DFT results

When Cu2ZnGeS4 in No. 40 is calculated with r²SCAN0, the calculated bandgap energy is 2.4 eV. When Cu2ZnGeS4 (wurtz-stannite, Pmn21) is measured, the band gap is 2.25 eV (direct). When InSnO3 in No. 162 is calculated with DFT-HSE06, the calculated minimum direct energy gap is 2.465 eV and the m_h* (harmonic average over directions) is 0.755 mₑ. When CsRbOsCl4Br2 in No. 119 is calculated with HSEsol (remark: doubtful: the run may have ended in a false, metastable or unconverged electronic or spin state), the calculated bandgap energy is 0.0 eV. We ran DFT-r2SCAN on Ca2Cu2ZnO2S2 in No. 139 ((100) biaxial strain, ε = -3%) and found that its atomic volume is 14 Å^3/atom. When Nd2InNO3 in No. 107 is calculated with DFT-PBEsol, the maximum local spin moment is 2.857 Bohr magnetons. We ran DFT-r2SCAN on GaAl2PAs2 in Imm2 (-3% biaxial strain in the (100) plane) and found that its atomic volume is 21 Å^3/atom. We ran r²SCAN+rVV10 on ordered Zr0.5Hf0.5O2 in No. 47 and found that its calculated bandgap energy is 4.1 eV. We ran DFT-r2SCAN on cubic SrSnO3 in Pm-3m and found that its m_e* is 0.23 mₑ.